| Formula | Space group | Method | Volume per atom [Å³/atom] |
|---|---|---|---|
| Sr2Cu4AuGe3 | P-4m2, tetragonal | r²SCAN | 18.7 |
| K3Mg2USe6 | C2/m | r2SCAN+rVV10 | 26.7 |
| MnInIBr2 | P21/m | r2SCAN+U+rVV10 | 34.7 |
| Hf5Ru6Sb | Immm | r²SCAN | 16.7 |
| Mg2FeO4 | Fd-3m, cubic | r2SCAN+U | 10.4 |
| NaBaCrCl6 | P312, trigonal | r2SCAN+U+rVV10 | 27.5 |
| Sr2Ca(BO3)2 | R-3m, rhombohedral | r²SCAN | 12.9 |
| LiSiS2 | P2/m, monoclinic | r²SCAN | 18.8 |
| Zr4V2Zn3C3 | C2/c, monoclinic | r²SCAN | 14.8 |
| Ta6PtAl | Pm-3 | r²SCAN | 17.3 |
| Mg2ZnGa2 | Amm2 | r²SCAN | 17.9 |
| Mg2Pd5Sn | Pbam, orthorhombic | r²SCAN | 15.8 |